DFT results

| formula | case | method | Bader partial charge of the reacting silicon atom at the transition state [e] | Bader partial charge of the reacting chlorine atom at the transition state [e] |
|---|---|---|---|---|
| alpha-cristobalite SiO2 (101) surface, single silanol coverage 4.9 /nm² | reaction O-SiHCl2* + H2O + H2O → O-SiHCl(OH)* + HCl + H2O (co-reactant's ligand exchange; following O-H* + SiHCl3 → O-SiHCl2* + HCl; the grafted Si is bonded to one O of the surface), 1.63 nm² supercell | r²SCAN+rVV10 | 3.11 | -0.74 |